According to r2SCAN, PdCdO2 (space group Pmna) has a density of 7.43 g/cm³, an energy above competing phases of 47 meV/atom and a cohesive energy of 3.59 eV/atom.